Simulation summary

SOGGA run on SrPtIn intermetallic (P6̄2m) (remark: doubtful: it includes the strain energy of another functional's geometry) finished: E_form = -0.67 eV per atom
r2SCAN meta-GGA run on La₃P₂S (P3̄m1) finished: E_form = -2.09 eV per atom
r2SCAN meta-GGA run on Ti₃NbCo₄Cu₂ intermetallic (Amm2) finished: E_form = -0.11 eV per atom
HSE06 hybrid DFT run on yttrium hafnium cobalt arsenide YHfCoAs₂ (P6₃mc) (remark: doubtful: it includes the strain energy of another functional's geometry) finished: E_form = -1.15 eV per atom